* K2SrThSe4 in P2/m, neutral O at an interstitial site, 32 atoms per supercell, pure elements as reference: DFT-r2SCAN E_f -1.30 eV
* Zr10Ga6C in P-31m, neutral B at an interstitial site, 34 atoms per supercell, pure elements as reference: DFT-PBEsol E_f -1.27 eV
* Mg3ZrPt2 in Pmc21, neutral C interstitial, 24-atom cell, from the pure elements: r²SCAN+SOC (remark: doubtful: it includes the strain energy of another functional's geometry) E_f 0.87 eV
* Mn3Cu3Se8 in R-3m, neutral Mn on the Cu site (4-fold site), 28 atoms per supercell, pure elements as reference: DFT-PBEsol E_f 0.30 eV
* Lu2Te3 in Fddd, neutral Lu vacancy (site 2 of 2), 40-atom host supercell, Te-rich regime: r²SCAN+D3(BJ) (remark: doubtful: it includes the strain energy of another functional's geometry) E_f 2.20 eV
* MnB2TiO6 in R-3, neutral Ti vacancy, 40 atoms per supercell, pure elements as reference: DFT-PBEsol E_f 7.48 eV
* Rh3Sn7 in Im-3m, neutral Sn vacancy (4-fold site), 40-atom cell, Rh-rich: DFT-HSE06 (remark: doubtful: it includes the strain energy of another functional's geometry) E_f 0.10 eV
* InBiSe2 in R3m, neutral Se vacancy (site 1 of 2), 28 atoms per supercell, pure elements as reference: DFT-HSE06 (remark: doubtful: it includes the strain energy of another functional's geometry) E_f 1.96 eV
* V12MnAl3 in Pmmm, neutral Al vacancy (site 2 of 2), 32 atoms per supercell, pure elements as reference: DFT-PBEsol E_f 3.80 eV
* Ag6Cu5Al in Amm2, neutral Cu vacancy (next to 4 Ag and 8 Cu), 36 atoms per supercell, pure elements as reference: MACE-MPA-0 (machine-learned potential) E_f 0.59 eV
* MgMoO4 in Cmcm, neutral O self-interstitial, 36 atoms per supercell, pure elements as reference: DFT-r2SCAN E_f 1.49 eV
* Ge8S3Se4Te in Pm, neutral S vacancy (site 3 of 3), 32 atoms per supercell, pure elements as reference: DFT (LDA) (remark: doubtful: it includes the strain energy of another functional's geometry) E_f 2.48 eV
* ScTe3, neutral Sc vacancy in a sheet, 32-atom host supercell, Sc-rich regime: MACE-MPA-0 (machine-learned potential) E_f 3.64 eV
* Ba2La2NiTe2O12 in R-3, neutral Ba vacancy, 38 atoms per supercell, pure elements as reference: DFT-PBEsol (remark: doubtful) E_f 8.30 eV
* ReTe2, neutral Te vacancy (site 3 of 4) in a sheet, 36-atom host supercell, Te-rich regime: DFT (LDA) (remark: doubtful: it includes the strain energy of another functional's geometry) E_f 2.82 eV
* Nb3MoS7Se in R3m, neutral Nb vacancy (site 3 of 3), 36 atoms per supercell, pure elements as reference: r²SCAN+rVV10 E_f 6.15 eV